Calculated properties

formula  space group  system  method  remark  result
wurtzite AlN  P63mc  Sc on Al's site next to a vacancy of Al, charge -2, spin 1/2, about C1 symmetry, nucleus: N with 3 Al at 1.87 to 1.89 Å, with the most spin  r2SCAN on HSE06 geometries  -  quadrupole coupling eQVzz/h of ¹⁴N 5.11 MHz; net spin on the atom (in its Voronoi cell) 0.778 electrons
hydrolysis TS of the Hf-O bond in the HfO₂ cluster model Hf(OH)₃-OHf(OH)₃, solvated in water  -  6 further explicit waters, in pure water, hydrolysis; at this point: Hf-O breaks  B3LYP-D4/C-PCM  -  Hf-O distance (bond to the leaving group) 3.009 Å; magnitude of the imaginary frequency 83 cm-1
wurtzite gallium mononitride  P6₃mc, No. 186  V_Ga–Mn_Ga complex, charge 0, spin 5/2, about Cs symmetry, nucleus: Ga with 4 N at 1.93 to 1.95 Å, 4.51 Å from the atom with the most spin, mean of 2 alike  DD-PBE0 on HSE06 geometries  may be spin-contaminated  quadrupole coupling eQVzz/h of ⁶⁹Ga 10.8 MHz; net spin on the atom (in its Voronoi cell) -0.004 electrons
dimerized (100) surface of Si₀.₅Ge₀.₅ with (2×1) periodicity and one hydrogen atom adsorbed on each dimer atom  -  C atom (in C4H10AlO; bonded to H, O and 2 C) of the adsorbed product of the step Si-H* + AlMe2(OiPr) → Si-AlMe(OiPr)* + CH4, coverage = 0.82/nm2  HSE06 ΔSCF on r2SCAN+rVV10 geometries  its lab check passed, but had no case like this; one random arrangement of the alloy; the product may have lower forms  core-level C 1s binding energy (from the vacuum level of the adsorbate-free surface, calibrated to one measured line) 290.88 eV
OsSi  Pm-3m  rearranged defect that began as N on Os's site  RPBE + defect scattering theory  not checked against measurements; a host atom left its site as it relaxed; spin-orbit coupling would change it; another form has nearly the same energy  residual resistivity in the dilute limit 25.3 μΩ cm per at.%
Sn segregated to the coincidence interface between W(001) and TiN(001)  -  0.80 nm² of interface per solute atom, surface cell ratio 8:9, relative rotation 45°, residual TiN strain -0.2% / -0.2%  DFT (r2SCAN)  not checked against measurements; an idealized interface, with no sites tried inside the TiN  free-surface segregation energy from a substitutional site in bulk W (negative if bound) (solute on the W fracture surface) -4.29 eV
dicobalt hexacarbonyl tert-butylacetylene adsorbed on Ge(100)-(2×1), with one Cl on each dimer atom  -  non-dissociative adsorption, θ = 0.78 nm⁻²  r2SCAN+rVV10  not checked against measurements  adsorption energy (negative if bound) -0.64 eV
O vacancy with added N near the amorphous HfO₂/amorphous SiO₂ interface  -  2.0 angstroms inside the HfO₂ (amorphous) from interface 1  hybrid DFT (HSE06)  one site in one model; this method missed its lab check  transition level above valence band of amorphous HfO2 (+2/-1) 1.51 eV
N diffusion along the coherent interface of Rh(111) with Ru(0001)  -  CSL-type match of 1:1 surface cells, in-plane rotation 0°, Ru strain -0.6% and -0.6%  DFT (r2SCAN)  this method missed its lab check; an idealized interface  activation energy including any defect formation (along [-101]) 1.23 eV; activation energy including any defect formation (along [1-21]) 1.23 eV; activation energy in the easiest direction minus the bulk's -0.01 eV; activation energy in the easiest direction minus the bulk's, plus the segregation energy -0.14 eV
surface step cyclo-CCHCH₂CHCHCHCHCH* → cyclo-CCCH₂CHCHCHCHCH* + H* on θ-CuAl₂(101) (Al/Cu termination)  -  -  rev-vdW-DF2  not checked against measurements  reaction energy (each species adsorbed separately) 0.13 eV
1T-PtSe₂ monolayer, free-standing, with adjacent upper-face and lower-face Se vacancies at minimum separation and one Y atom  -  at the saddle point for penetration through the sheet  r2SCAN+rVV10  -  distance from the sheet's mid-plane 0.23 Å; Bader charge of Y 1.81 e; Hirshfeld moment of Y 0.02 μB; net spin moment 1 μB; shortest Y-Pt distance 2.62 Å; shortest Y-Se distance 2.67 Å
amorphous mixed oxide of indium, gallium and zinc in the atomic proportions 1:4:1  -  Ga atom (bonded to 4 O; 3.21 Å from the defect) at an O vacancy holding two H (charge +2; as one H on metal and a hydroxyl; the missing O was bonded to 1 In, 1 Ga and 1 Zn; nearest metals Ga at 2.0 Å, In at 2.2 Å, Zn at 2.2 Å, Ga at 3.2 Å and Ga at 3.8 Å)  HSE06 on r2SCAN geometries  such values missed their lab check; a learned potential made the glass  quadrupole coupling C_Q of ⁷¹Ga 19.8 MHz